Simulation summary

Mg2CdZnO4 (space group I-42m) by r²SCAN => mean atoms-in-molecules (AIM) charge on Mg 1.73 e, mean atoms-in-molecules (AIM) charge on Cd 1.16 e, mean atoms-in-molecules (AIM) charge on Zn 1.25 e, mean atoms-in-molecules (AIM) charge on O -1.47 e